{"formula": "Pb3SnS4 (lead tin sulfide)", "sg": "P2_1/m", "case": "antimony on the lead site (SbPb) (site 2 of 3), substituted fraction x = 1/12", "xc": "SG4", "substitutional energy [eV]": 1.1}
{"formula": "YFe2SiP", "sg": "I4mm", "case": "platinum on the iron site (PtFe), substituted fraction x = 1/10", "xc": "r2SCAN", "substitutional energy [eV]": -1.1}
{"formula": "MoIrSi (molybdenum iridium silicide)", "sg": "Pnma", "case": "gallium on the silicon site (GaSi), substituted fraction x = 1/8", "xc": "HSE06", "substitutional energy [eV]": 1.4}
{"formula": "Sc-Cu-Ga compound ScCu5Ga7", "sg": "Cm", "case": "silicon on the gallium site (SiGa) (next to 4 Cu, 9 Ga and 1 Sc), substituted fraction x = 1/14", "xc": "r2SCAN+SOC", "remark": "doubtful: it includes the strain energy of another functional's geometry", "substitutional energy [eV]": 0.6}
{"formula": "VPt4SSe9", "sg": "P3m1", "case": "Sb substituting for Se (site 8 of 9), 1 in 27", "xc": "r2SCAN+rVV10", "remark": "doubtful: it includes the strain energy of another functional's geometry", "substitutional energy [eV]": 0.5}
{"formula": "MgTiCu4", "sg": "F-43m", "case": "Zr substituting for Ti, 1 in 4", "xc": "HSE06", "remark": "doubtful: it includes the strain energy of another functional's geometry", "substitutional energy [eV]": -0.7}
{"formula": "cubic antiperovskite Ca3GeO", "case": "chlorine on the germanium site (ClGe), substituted fraction x = 1/8", "xc": "r2SCAN", "remark": "doubtful: the k-mesh, or the interpolation on it, may be too coarse", "substitutional energy [eV]": 1.1}
{"formula": "Ga2AlB2As5", "sg": "R3m", "case": "tin on the gallium site (SnGa) (site 2 of 2), substituted fraction x = 1/6", "xc": "r2SCAN+D3(BJ)", "remark": "doubtful: it includes the strain energy of another functional's geometry", "substitutional energy [eV]": 2.0}
{"formula": "Sr-Au-Al compound Sr2Au5Al5", "sg": "Pmmm", "case": "copper on the gold site (CuAu) (next to 6 Al), substituted fraction x = 1/10", "xc": "WC", "remark": "doubtful: it includes the strain energy of another functional's geometry", "substitutional energy [eV]": 0.8}
{"formula": "HfTeH2", "sg": "R3m", "case": "As substituting for Te, 1 in 16", "xc": "PBEsol", "remark": "doubtful", "substitutional energy [eV]": 0.5}
{"formula": "TiRh3", "sg": "Pm-3m", "case": "Au substituting for Rh, 1 in 24", "xc": "rev-vdW-DF2", "remark": "doubtful: it includes the strain energy of another functional's geometry", "substitutional energy [eV]": 0.1}
{"formula": "Sc2Zr3C4 (scandium zirconium carbide)", "sg": "C2/m", "case": "tantalum on the zirconium site (TaZr) (6-fold site), substituted fraction x = 1/9", "xc": "r2SCAN", "substitutional energy [eV]": -0.1}
{"formula": "Pt2B (platinum boride)", "sg": "P6_3/mmc", "case": "titanium on the platinum site (TiPt), substituted fraction x = 1/16", "xc": "PBEsol", "substitutional energy [eV]": -1.2}
{"formula": "berndtite (stannic sulfide)", "sg": "P-3m1", "case": "gold on the tin site (AuSn), substituted fraction x = 1/9", "xc": "r2SCAN", "remark": "doubtful: it includes the strain energy of another functional's geometry", "substitutional energy [eV]": 2.3}
{"formula": "ordered CdS0.6Se0.4", "sg": "C2", "case": "indium on the cadmium site (InCd) (site 1 of 3), substituted fraction x = 1/15", "xc": "r2SCAN", "substitutional energy [eV]": 0.9}
{"formula": "In5GaTe4Se2", "sg": "P3m1", "case": "silicon on the indium site (SiIn) (site 4 of 5), substituted fraction x = 1/15", "xc": "rev-vdW-DF2", "remark": "doubtful: it includes the strain energy of another functional's geometry", "substitutional energy [eV]": 1.1}
{"formula": "SnGe3O8", "sg": "P2/m", "case": "Ga substituting for Sn, 1 in 4", "xc": "PBEsol", "substitutional energy [eV]": 0.7}
{"formula": "Pt5NiAs (platinum nickel arsenide)", "sg": "Pmmm", "case": "silicon on the arsenic site (SiAs), substituted fraction x = 1/4", "xc": "PBEsol", "substitutional energy [eV]": -1.4}
{"formula": "Au2SnBi2", "sg": "P-1", "case": "Cd substituting for Au (7-fold site), 1 in 12", "xc": "r2SCAN", "remark": "doubtful: it includes the strain energy of another functional's geometry", "substitutional energy [eV]": 0.7}
{"formula": "Mg-Pt-Ag-Ga compound MgPtAgGa", "sg": "F-43m", "case": "cadmium on the magnesium site (CdMg), substituted fraction x = 1/8", "xc": "r2SCAN+SOC", "remark": "doubtful: it includes the strain energy of another functional's geometry", "substitutional energy [eV]": 1.0}
{"formula": "Zr4Bi2Sb (zirconium bismuth antimonide)", "sg": "I-42d", "case": "phosphorus on the antimony site (PSb), substituted fraction x = 1/4", "xc": "r2SCAN", "substitutional energy [eV]": -1.0}
{"formula": "zinc-blende beryllium monosulfide", "case": "germanium on the sulfur site (GeS), substituted fraction x = 1/27", "xc": "r2SCAN", "substitutional energy [eV]": 6.0}
{"formula": "elemental phosphorus (P)", "case": "substitutional oxygen dopant (OP) in a sheet, substituted fraction x = 1/48", "xc": "r2SCAN", "substitutional energy [eV]": -0.5}
{"formula": "Ca-Y-Rh-Pd compound CaYRhPd", "sg": "F-43m", "case": "gold on the palladium site (AuPd), substituted fraction x = 1/8", "xc": "HSE06", "remark": "doubtful: it includes the strain energy of another functional's geometry", "substitutional energy [eV]": 0.3}
{"formula": "majindeite (Mg2Mo3O8)", "case": "cadmium on the magnesium site (CdMg) (6-fold site), substituted fraction x = 1/4", "xc": "optB86b-vdW", "remark": "doubtful: it includes the strain energy of another functional's geometry", "substitutional energy [eV]": 3.7}
{"formula": "Ti-Fe-Pt compound Ti2FePt", "sg": "P4/mmm", "case": "scandium on the titanium site (ScTi), substituted fraction x = 1/16", "xc": "SevenNet-l3i5 (machine-learned potential)", "substitutional energy [eV]": -0.1}
{"formula": "MgCd2Zn2O5 (magnesium cadmium zinc oxide)", "sg": "I-4m2", "case": "copper on the zinc site (CuZn), substituted fraction x = 1/10", "xc": "PBEsol", "substitutional energy [eV]": 2.5}
{"formula": "La-Al compound LaAl", "sg": "Cmcm", "case": "cadmium on the aluminum site (CdAl) (10-fold site), substituted fraction x = 1/16", "xc": "PET-OMat-S (machine-learned potential)", "substitutional energy [eV]": 0.4}
{"formula": "wolframite-type indium orthoniobate", "case": "lutetium on the niobium site (LuNb), substituted fraction x = 1/4", "xc": "MACE-MPA-0+D3(BJ) (machine-learned potential)", "substitutional energy [eV]": 1.5}
{"formula": "Y-Pt-Ga compound Y6Pt13Ga4", "sg": "Im-3m", "case": "gold on the platinum site (AuPt) (next to 6 Y), substituted fraction x = 1/26", "xc": "HSE06", "substitutional energy [eV]": 1.3}
{"formula": "NaCl-type scandium monosulphide", "case": "nickel on the scandium site (NiSc), substituted fraction x = 1/16", "xc": "PET-OMat-S (machine-learned potential)", "substitutional energy [eV]": 1.8}
{"formula": "Hf5Te4 (hafnium telluride)", "sg": "I4/m", "case": "iodine on the tellurium site (ITe), substituted fraction x = 1/12", "xc": "r2SCAN+D3(BJ)-ATM", "substitutional energy [eV]": 0.9}